Simulation summary

When Ca4P2O (space group I4/mmm) is calculated with DFT (r2SCAN), the total magnetic moment per atom is 0.00 μ_B/atom.
We ran DFT (r2SCAN) on Ru7MnSi8 (space group R3) and found that its total magnetic moment per atom is 0.00 μ_B/atom.
When TiCa3N3 (space group Cmcm) is calculated with PBEsol+DMFT at 600 K with a fixed double counting, the smaller of the magnetic-ion shares of the valence and conduction band edge states in DMFT, taken as 0 when no gap exists or a wide band sets it is 0.00 %.
We ran DFT (r2SCAN) on Ga2Mn9Ti6Si (space group R-3m) (remark: the magnetic order is undecided) and found that its maximum local moment m_max is 2.91 μ_B, its J_s is 0.16 T and its magnitude of the spin polarization at the Fermi level is 1 %.